DFT results

With r2SCAN with semicore states, we obtain for an O atom (bonded to 1 In, 1 Ga and 1 Zn at 1.84 to 2.14 Å) in InGaZnO4 quenched into the amorphous state at 270 K ps⁻¹ (quenched, defect-free, sample ID 4) (remark: such values missed their lab check; a learned potential made the glass) a quadrupole coupling C_Q of ¹⁷O of 4.12 MHz.

Calculations on dissociative electron attachment to gas-phase NClBr2 giving NClBr⁻ (a weakly bound complex of fragments) + Br with r2SCAN-D4//ωB97X-D3(BJ) (remark: not checked against measurements) yield a thermochemical threshold energy at 0 K of -1.32 eV.

Calculations on the ligand redistribution RhF6(g) + Al(CH3)2Cl(g) → RhClF5(g) + Al(CH3)2F(g) with ωB97X-D3(BJ) yield a Rh-F distance (reacting bond in the first reactant) of 1.81 Å, a Rh-F Mayer bond order (reacting bond in the first reactant) of 0.90, a Hirshfeld charge on the Rh in the first reactant of 1.05 e, a Al-Cl distance (reacting bond in the second reactant) of 2.11 Å, a Al-Cl Mayer bond order (reacting bond in the second reactant) of 1.14 and a Hirshfeld charge on the Al in the second reactant of 0.58 e.

With r2SCAN on HSE06 geometries, we obtain for iron on the hafnium site (Fe(Hf)) in baddeleyite-type HfO2 (charge +2, spin 3, about C1 symmetry, nucleus: O with 1 Fe at 2.04 Å and 3 Hf at 2.11 to 2.22 Å, 2.04 Å from the atom with the most spin) (remark: a lower, rearranged state exists; in a test radical the isotropic part was over 25% off the all-electron value) an isotropic ¹⁷O hyperfine coupling a of -12.7 MHz and an axial ¹⁷O hyperfine coupling b (A∥ = a + 2b) of -2.95 MHz.